Calculated properties

With r2SCAN+rVV10, we obtain for the reaction Zn* + 2 F* + 2 CH3SH(g) → Zn vacancy + Zn(SCH3)2(g) + 2 HF(g) at a top Zn atom (originally bonded to 4 F and 1 O) on F-terminated wurtzite ZnO(101̄0) with 11.9 F/nm² (simulation cell with a 1.34 nm² cross-section parallel to the surface) (remark: this method missed its lab check on which materials etch; the surface is metastable, as it has a lower form) a ΔE_overall per atom removed of 2.35 eV.
Calculations on the etch reaction LaF3(s) + CH4(g) → LaF2(CH3)(g) + HF(g) of crystalline LaF₃ in P-3c1 with rev-vdW-DF2//r2SCAN+rVV10 (remark: only r2SCAN+rVV10 has a lab check's verdict) yield a ΔE_overall per atom removed of 6.75 eV.